With r²SCAN, we obtain for GdMg₄Pd₄Ag in #83 a maximum atomic magnetic moment μ_max of 7.07 μ_B, a magnetization of 0.00 T, a magnitude of the spin polarization at the Fermi level of 0.0 % and an energy of the lowest non-ferromagnetic order relative to the ferromagnetic state of -2 meV per magnetic atom.